Computed values

tungsten molybdenum oxide (W2MoO7) in P1 / r²SCAN+U+rVV10 / formation energy from the elements -2.1 eV per atom
Al2Li3MnNbO7 in Pc / DFT (r2SCAN) / ρ 4.43 g cm⁻³ / signed distance to the hull of all other phases (positive above) 36 meV per atom / cohesive energy (E_coh) 5.64 eV per atom
I4Nb2O3 in C2/c / r²SCAN+D4 / modulus of rigidity (G) 10 GPa / Young modulus 26 GPa
B3BaC2N in Cmcm / DFT (r2SCAN) / formation energy from the elements -0.6 eV per atom
GeSb2Se6 in P21/c, nonmagnetic calculation / r²SCAN+rVV10 / formation energy from the elements -0.2 eV per atom
W-Co-Al compound W3Co2Al in P-1 / DFT (r2SCAN) (remark: the magnetic order is undecided) / highest magnetic moment on any atom 2.16 Bohr magnetons / magnetisation μ0M 0.31 T / abs((N_↑ − N_↓)/(N_↑ + N_↓)) at EF 11 % / lowest energy among non-FM spin configurations, referenced to FM 0.0 meV per magnetic atom
tungsten copper arsenide (WCu3As4) in P-6m2 / r²SCAN+rVV10 / volume per atom 16 Å3/atom
Ba2NiO6Se in R-3m / r²SCAN+U / formation energy from the elements -2.0 eV per atom